Q: What does PBEsol give for Y$_{2}$ScAu (100) in Imm2 (7.1 Å thick layer)?
A: The near-Fermi-level density of states (DOS, window half-width ≈ 0.2 eV) is 1.086 states/eV per atom.

Q: What does PBEsol give for Fe$_{2}$CoNi$_{3}$ (10$\bar{1}$0) in P$\bar{3}$m1 (4.3 Å thick layer)?
A: The near-Fermi-level density of states (DOS, window half-width ≈ 0.2 eV) is 1.297 states/eV per atom, the spin polarization near the Fermi level is -73.40 % and the maximum spin magnetic moment on a single atom is 2.827 μB.

Task: estimate the WC result for ordered YTe$_{0.5}$S$_{0.5}$ (11$\bar{2}$0) in R3m (4.0 Å thick layer).
Answer: near-Fermi-level density of states (DOS, window half-width ≈ 0.2 eV) 0.875 states/eV per atom

Task: estimate the LDA result for RhNi$_{3}$Si$_{2}$ (110) in Pmc2$_{1}$ (9.6 Å thick layer).
Answer: near-Fermi-level density of states (DOS, window half-width ≈ 0.2 eV) 0.549 states/eV per atom

Q: What does MS-B86bl give for Hf$_{2}$ZrNbN$_{4}$ (11$\bar{2}$0) in R$\bar{3}$m (4.7 Å thick layer)?
A: The near-Fermi-level density of states (DOS, window half-width ≈ 0.2 eV) is 0.621 states/eV per atom.

Q: What does r2SCAN give for Ti$_{4}$Mo$_{3}$ (010) in Cm (4.7 Å thick layer)?
A: The near-Fermi-level density of states (DOS, window half-width ≈ 0.2 eV) is 1.083 states/eV per atom.

Q: What does r2SCAN give for a (0001)-cut slab of Ba (≈14 Å thick, Ba → Eu substitution at the outermost Ba sites) (remark: doubtful)?
A: The near-Fermi-level density of states (DOS, window half-width ≈ 0.2 eV) is 1.279 states/eV per atom.

Task: estimate the r2SCAN result for Mn$_{5}$Si in P$\bar{6}$2m.
Answer: near-Fermi-level density of states (DOS, window half-width ≈ 0.2 eV) 0.720 states/eV per atom, Voigt–Reuss–Hill shear modulus 93.48 GPa, E$_{VRH}$ 253.6 GPa, second-order elastic constant C$_{11}$ 442.4 GPa, second-order elastic constant C$_{12}$ 289.4 GPa and second-order elastic constant C$_{13}$ 162.2 GPa

Q: What does r2SCAN give for Mg$_{3}$Ir$_{2}$PdIn$_{3}$ in P$\bar{6}$2m?
A: The near-Fermi-level density of states (DOS, window half-width ≈ 0.2 eV) is 0.355 states/eV per atom.

Q: What does r2SCAN give for WCuAl (0001) in P3$_{1}$12 (6.4 Å thick layer)?
A: The near-Fermi-level density of states (DOS, window half-width ≈ 0.2 eV) is 0.652 states/eV per atom.

Task: estimate the PBEsol result for MoPd$_{2}$Au$_{2}$ in P$\bar{3}$m1.
Answer: near-Fermi-level density of states (DOS, window half-width ≈ 0.2 eV) 0.775 states/eV per atom, Voigt–Reuss–Hill shear modulus 38.04 GPa, E$_{VRH}$ 107.3 GPa, second-order elastic constant C$_{11}$ 274.9 GPa, second-order elastic constant C$_{12}$ 219.3 GPa and second-order elastic constant C$_{13}$ 130.7 GPa

Task: estimate the HSE06 result for ZrV$_{3}$C$_{4}$ (11$\bar{2}$0) in R$\bar{3}$m (4.5 Å thick layer).
Answer: near-Fermi-level density of states (DOS, window half-width ≈ 0.2 eV) 0.337 states/eV per atom

Q: What does HSE12s give for Ti$_{2}$V$_{2}$C$_{3}$ (001) in C2/m (14.8 Å thick layer) (remark: doubtful: the cells may be in different spin or electronic states, so their differences needn't come from the stated change)?
A: The near-Fermi-level density of states (DOS, window half-width ≈ 0.2 eV) is 0.214 states/eV per atom.

Q: What does r2SCAN give for a (110)-cut slab of PdAuIn$_{2}$ (≈12 Å thick, In → Sb substitution at the outermost In sites) (remark: doubtful)?
A: The near-Fermi-level density of states (DOS, window half-width ≈ 0.2 eV) is 0.295 states/eV per atom.

Q: What does LDA give for Ca$_{2}$AgAuAs$_{2}$ (11$\bar{2}$0) in P$\bar{6}$m2 (6.6 Å thick layer)?
A: The near-Fermi-level density of states (DOS, window half-width ≈ 0.2 eV) is 0.139 states/eV per atom.

Task: estimate the r2SCAN+D3(BJ) result for La$_{4}$Ga$_{2}$Al (10$\bar{1}$1) in R$\bar{3}$m (4.4 Å thick layer).
Answer: near-Fermi-level density of states (DOS, window half-width ≈ 0.2 eV) 1.143 states/eV per atom

Q: What does HISS give for the (10-10) surface of HfNiAuAl in P-3m1 (7.3 Å film)?
A: The near-Fermi-level density of states (DOS, window half-width ≈ 0.2 eV) is 0.481 states/eV per atom.

Task: estimate the PBEsol result for Hf$_{5}$Mn$_{4}$Fe in P4/mmm.
Answer: near-Fermi-level density of states (DOS, window half-width ≈ 0.2 eV) 1.045 states/eV per atom, spin polarization near the Fermi level -60.62 %, Voigt–Reuss–Hill shear modulus 72.41 GPa, E$_{VRH}$ 190.3 GPa, second-order elastic constant C$_{11}$ 306.1 GPa and second-order elastic constant C$_{12}$ 105.2 GPa

Task: estimate the r2SCAN+rVV10 result for Co$_{2}$NiAl$_{3}$ in P4/mmm.
Answer: near-Fermi-level density of states (DOS, window half-width ≈ 0.2 eV) 0.556 states/eV per atom

Q: What does r2SCAN+rVV10 give for Ni$_{8}$SnAs$_{2}$ (100) in P$\bar{1}$ (8.2 Å thick layer)?
A: The near-Fermi-level density of states (DOS, window half-width ≈ 0.2 eV) is 0.784 states/eV per atom.

Task: estimate the TM result for ScAuAg in I4mm.
Answer: near-Fermi-level density of states (DOS, window half-width ≈ 0.2 eV) 0.373 states/eV per atom and average electron speed at the Fermi level 5.415 10⁵ m/s

Q: What does LDA give for LaYP$_{2}$ (11$\bar{2}$0) in R$\bar{3}$m (10.2 Å thick layer)?
A: The near-Fermi-level density of states (DOS, window half-width ≈ 0.2 eV) is 0.339 states/eV per atom.

Q: What does LDA give for Fe$_{2}$ZnAl (100) in I$\bar{4}$m2 (7.2 Å thick layer)?
A: The near-Fermi-level density of states (DOS, window half-width ≈ 0.2 eV) is 0.875 states/eV per atom, the spin polarization near the Fermi level is -46.79 % and the maximum spin magnetic moment on a single atom is 2.425 μB.

Task: estimate the PBEsol result for VRh$_{2}$Pt (100) in Ama2 (4.3 Å thick layer).
Answer: near-Fermi-level density of states (DOS, window half-width ≈ 0.2 eV) 1.423 states/eV per atom